## N2 Ti1 Zn1 (space group P3m1)
PET-OMAD-S (machine-learned potential) results
mean atomic volume: 10.4 Å3/atom